PET-OMat-S (machine-learned potential) predicts that the Mg-Y-Zn-Al compound MgYZn2Al [I-4m2] has a B_0 of 64 GPa. DFT (PBEsol) gives SnSi4C5 [R3m] a B_0 of 198 GPa.